Computed values

| compound | symmetry | case | functional | result |
|---|---|---|---|---|
| MoAsP | Pca2₁ | ε_biax = +2% in the (001) plane, all other strains zero | r2SCAN meta-GGA | density of states within about 0.4 eV of the Fermi level 0.248 states/eV per atom; energy relative to the unstrained cell 15.05 meV/atom; mean in-plane stress, positive in tension 7.229 GPa |
| In3Al3N2As4 | P3m1 | - | HSE06 hybrid DFT | density of states within about 0.4 eV of the Fermi level 0.061 states/eV per atom |